MnFe2Ni9 (space group P4/mmm) was studied in GGA-PBEsol, where its DOS near E_F (about ±0.4 eV) equals 0.851 states/eV per atom, its spin polarization around the Fermi energy equals -34.04 % and its maximum atom-resolved spin moment equals 3.213 μ_B.
Within GGA-PBE, InBNSb (space group No. 8) is found to have an average distance from the B site to its first coordination shell of 1.333 Å.
Si4C3Ge (space group No. 115) was studied in GGA-PBEsol, where its formation energy equals 0.06 eV atom⁻¹.
ordered GaSe0.75S0.25 (space group No. 156) (biaxial ε_∥ = -3%, (0001) plane) was studied in DFT-LDA, where its conduction-band effective mass equals 0.44 m_0.
hcp Pd (space group P63/mmc) (at 4.5 GPa) was studied in AM05, where its DOS near E_F (about ±0.2 eV) equals 2.314 states/eV per atom and its average band velocity magnitude at E_F equals 2.390 10⁵ m/s.
Within MACE-MPA-0 (machine-learned potential), CaHgSb (space group P-62m) is found to have an elastic constant C11 of 44.18 GPa, an elastic constant C12 of 41.02 GPa, an elastic constant C13 of 21.03 GPa, an elastic constant C33 of 48.26 GPa and an elastic constant C44 of 0.05 GPa.
tetragonal PbTiO3 (space group P4mm) (-2% biaxial strain in the (110) plane) was studied in GGA-PBEsol (remark: doubtful), where its unit-cell parameter c equals 4.174 Å and its min. Ti–1NN distance equals 1.777 Å. In the lab, unstrained PbTiO3 (tetragonal perovskite, P4mm) shows a = 3.902, c = 4.143 Å.
Within GGA-PBEsol, ordered ZnSe0.5Te0.5 (space group No. 156) (remark: without LO-TO splitting) is found to have a top zone-centre optical mode of 214 cm⁻¹.
Within PBEsol+D3+SOC, Ge3C (space group P3m1) (at 8 GPa) is found to have a DOS near E_F (about ±0.2 eV) of 0.189 states/eV per atom.
Within PBE0@PBE, InGaAlN3 (space group No. 8) (biaxial ε_∥ = -1.5%, (001) plane) is found to have a calculated smallest valence-to-conduction band gap at the same k-point of 3.158 eV.
Within GGA-PBE, a 2D slab of Sb2SeTe2 (biaxially strained in plane by +0.5%) is found to have a min. optical phonon freq. at Γ (imag. as negative) of 41.87 cm⁻¹.
Within GGA-PBEsol, EuGe2-type barium disilicide (P = 4 GPa) is found to have a calculated energy band gap of 0.00 eV. As measured, BaSi2 (phase not stated) at ambient pressure has a band gap of 1.3 eV (approximate value).